DFT results

compound	symmetry	case	method	result
NbMoS2Se2	P3m1	+0.8% biaxial strain in the (0001) plane	PBE+D3(BJ)	electronic density of states near the Fermi level (within about 0.2 eV) 0.477 states/eV per atom; elastic strain energy 1.489 meV per atom; mean in-plane stress (negative in compression) 1.774 GPa
ReS3SeW	-	two-dimensional structure, uniaxial ΔL/L0 = -1.5% along the in-plane direction orthogonal to a shortest lattice vector	PBE	electronic density of states near the Fermi level (within about 0.2 eV) 0.552 states/eV per atom; elastic strain energy 1.917 meV per atom; uniaxial stress as force per unit width (positive for tension) -1.337 N/m
C$_2$GaV	P3m1	+1.5% uniaxial strain along [0001]	RPBE	electronic density of states near the Fermi level (within about 0.2 eV) 0.279 states/eV per atom
CoHf$_2$V	P4/mmm	-	PBEsol	electronic density of states near the Fermi level (within about 0.2 eV) 1.121 states/eV per atom; mean Fermi velocity ⟨v$_F$⟩ 2.968 10⁵ m/s
PbSe$_6$Sn$_2$Sr	P4/mmm	-	PBE	electronic density of states near the Fermi level (within about 0.2 eV) 0.423 states/eV per atom
B$_6$Lu	Pm$\bar{3}$m	-	PBE	electronic density of states near the Fermi level (within about 0.2 eV) 0.118 states/eV per atom; arithmetic mean of the Voigt and Reuss shear moduli 58.01 GPa; VRH Young's modulus 156.4 GPa; elastic modulus C$_{11}$ 440.7 GPa; elastic modulus C$_{12}$ 37.14 GPa; elastic modulus C$_{44}$ 16.18 GPa
HfI$_2$P$_2$Sn	Pm	-	PBE+D3(BJ)	electronic density of states near the Fermi level (within about 0.2 eV) 0.321 states/eV per atom
BaPPd$_2$Sb	P4mm	-	PBE	electronic density of states near the Fermi level (within about 0.2 eV) 0.361 states/eV per atom